## Sr<sub>5</sub>Pb<sub>3</sub>F (space group Fmmm)
HSE06 hybrid DFT results
density of electronic states g(E) within roughly 0.4 eV on either side of the Fermi level: 0.499 states/eV per atom

## Co<sub>21</sub>B<sub>6</sub>Sn<sub>2</sub> (space group Fm-3m)
DFT (PBEsol) results
density of electronic states g(E) within roughly 0.4 eV on either side of the Fermi level: 1.180 states/eV per atom
degree of spin polarisation around E<sub>F</sub>: -38.74 %
largest local magnetic moment (spin contribution): 1.718 μ_B

## Ti4CoZn3 (space group P4/mmm)
r2SCAN meta-GGA results
remark: doubtful: a missing or small moment may come from starting with too little spin, or none
density of electronic states g(E) within roughly 0.4 eV on either side of the Fermi level: 0.838 states/eV per atom

## IrPtSi<sub>4</sub> (space group Fddd), aluminum incorporated on the silicon sublattice (Al<sub>Si</sub>), 1/16 substitution
HSE06 hybrid DFT results
density of electronic states g(E) within roughly 0.4 eV on either side of the Fermi level: 0.203 states/eV per atom

## Zr3Ni4Si4 (space group Immm), Ti substituting for Zr (12-fold site), 1 in 9
DFT-LDA results
density of electronic states g(E) within roughly 0.4 eV on either side of the Fermi level: 0.438 states/eV per atom

## Yb5Cu2Cd (space group Fmmm), Ta substituting for Yb (3-fold site), 1 in 20
AM05 results
remark: doubtful
density of electronic states g(E) within roughly 0.4 eV on either side of the Fermi level: 0.679 states/eV per atom

## TiMoNi<sub>2</sub>Al<sub>4</sub> (space group Pmm2), tungsten incorporated on the molybdenum sublattice (W<sub>Mo</sub>), 1/4 substitution
HSE06 hybrid DFT results
density of electronic states g(E) within roughly 0.4 eV on either side of the Fermi level: 0.416 states/eV per atom

## Zr<sub>3</sub>NbS<sub>8</sub> (space group R-3m)
rev-vdW-DF2 results
density of electronic states g(E) within roughly 0.4 eV on either side of the Fermi level: 0.318 states/eV per atom